{"compound": "SnIrSc", "space_group": "#189", "method": "DFT (r2SCAN)", "mean Bader charge (Sc) [e]": 1.62, "mean Bader charge (Ir) [e]": -1.77, "mean Bader charge (Sn) [e]": 0.15}